| Crystal | Space group | Method | Remark | Magnetic moment per atom [μB per atom] |
|---|---|---|---|---|
| cubic Ge7SiTe8 | Fm-3m, cubic | r²SCAN+rVV10 | - | 0.00 |
| tetragonal CeCu4Al2 intermetallic | I4/mmm, tetragonal | r2SCAN meta-GGA | - | 0.00 |
| tetragonal Fe3Pd13 intermetallic | P4/mmm, tetragonal | r2SCAN meta-GGA | - | 0.91 |
| rhombohedral scandium indium sulfide ScIn3S6 | R3, rhombohedral | r²SCANh | - | 0.00 |
| orthorhombic yttrium cobalt selenide Y2CoSe | Cmcm, orthorhombic | r2SCAN meta-GGA | - | 0.00 |
| rhombohedral silver gold sulfide Ag3AuS2 | R-3m, rhombohedral | r²SCAN+rVV10 | - | 0.00 |
| C4S2F12 | P21/c | r²SCAN+D4 | - | 0.00 |
| Al2S3 | Cc | r²SCAN+rVV10 | - | 0.00 |
| tetragonal Nb3MoRu intermetallic | I4mm, tetragonal | r²SCAN+rVV10 | - | 0.00 |
| PtSi3P2 | P1 | r2SCAN meta-GGA | - | 0.00 |
| LaPd2Al2 | P4/nmm | r2SCAN meta-GGA | - | 0.00 |
| tetragonal TaFePd6 intermetallic | P4/mmm, tetragonal | r2SCAN meta-GGA | - | 0.00 |
| tetragonal Y2Pt2In intermetallic | P4/mbm, tetragonal | r2SCAN meta-GGA | - | 0.00 |
| cubic V2WMo intermetallic | Fm-3m, cubic | r2SCAN meta-GGA | - | 0.00 |
| tetragonal Li3RhAl4 intermetallic | I4/mmm, tetragonal | r2SCAN meta-GGA | - | 0.00 |
| orthorhombic iridium zinc boride Ir4ZnB3 | Pmmm, orthorhombic | r2SCAN meta-GGA | - | 0.00 |
| hexagonal yttrium gold sulfide YAuS2 | P6_3/mmc, hexagonal | HSE06 hybrid DFT | - | 0.00 |
| monoclinic CaSb2F8 | C2/m, monoclinic | r²SCAN+rVV10 | - | 0.00 |
| orthorhombic Ti3CuGa2 intermetallic | Cmmm, orthorhombic | r2SCAN meta-GGA | - | 0.00 |
| orthorhombic zirconium nickel oxide Zr3NiO | Cmcm, orthorhombic | DFT (PBEsol) | - | 0.00 |
| α-magnesium chloride | R-3m, rhombohedral | r2SCAN meta-GGA | - | 0.00 |
| alpha-ZrNI | Pmmn | r²SCAN+rVV10 | - | 0.00 |
| hexagonal NdIr3Ga2 intermetallic | P6/mmm, hexagonal | r2SCAN meta-GGA | 4f moments left out | 0.00 |
| rhombohedral lutetium aluminum oxide Lu3AlO6 | R-3, rhombohedral | DFT (PBEsol) | - | 0.00 |